Ir₃Fe₂ (R3̄m), isolated Zr solute atom; r²SCAN; dilute heat of solution of Zr: -1.35 eV; dissolution energy of zirconium at saturation: 1.77 eV; ΔV_rel(Zr): 7.1 Å^3
TcHf₇Mg₁₆O₃₂ (C2/m); r²SCAN (remark: the magnetic order is undecided); net spin moment: 0.1 μB per atom
TiZr₃Sr₄O₁₂ (P1̄); r²SCAN; average volume per atom: 13 Å^3/atom
Sn2Te2Se (R-3m), neutral Se vacancy, Se-rich; r2SCAN+rVV10; formation energy E_f: 1.2 eV
Ga₆Sr₅O₁₄ (Cmc2₁); r²SCAN; modulus of rigidity (G): 25 GPa; Young modulus: 68 GPa
V₃Ti₂LiO₈ (R3̄m); r2SCAN+U; enthalpy of formation: -2.8 eV per atom
Mo₂VTi₂ (R3̄m), (112̄0)-oriented surface; PBEsol; WF: 4.5 eV
Nb3Sb2Te5 (P42/mnm); r²SCAN; average volume per atom: 24 Å^3/atom
matlockite-type barium fluorobromide, non-spin-polarized; r2SCAN+rVV10; enthalpy of formation: -3.5 eV per atom
Na₂SiTeO₆ (R3); G0W0@r2SCAN; calculated difference between the direct and fundamental G0W0 band gaps without excitonic effects: 0.15 eV
Mg3ZnTe4 (P-43m), interstitial H; r2SCAN+rVV10; H binding energy (one added atom): -1.84 eV; lattice volume expansion due to a single hydrogen interstitial: 1.5 Å^3; change in total magnetic moment of the cell on adding one H atom: 1 μB
WNbTa (Fmm2), (010)-oriented surface; r²SCAN; WF: 4.8 eV